DFT results

r2SCAN gives As substituting for Ni in Ti2Ni (space group Fd-3m) (1 in 8) a mean density of states in a window of roughly ±0.4 eV centred on E$_F$ of 1.182 states/eV per atom.